Simulation summary

We ran CHGNet 0.3.0 (machine-learned potential) on ordered Cs0.25K0.75Cl (Pm-3m) ((001) in-plane biaxial strain of +1.6%, no out-of-plane cell relaxation) and found that its lowest optical phonon at the zone centre (negative if imaginary) is 24.39 cm⁻¹.

When Co3Pd (Imm2) (no spin) is calculated with DFT (PBEsol) (remark: doubtful), the density of states within about 0.4 eV of the Fermi level is 2.550 states/eV per atom.

When Ga4Al2P3Sb3 (P-4m2) (+1.2% [110] uniaxial strain) is calculated with SevenNet-0 (machine-learned potential), the energy relative to the unstrained cell is 0.473 meV/atom and the uniaxial stress, positive in tension is 0.522 GPa.

When In2Ga2S3Se (P3m1) is calculated with PBE+D3(BJ), the formation energy is -0.59 eV/atom.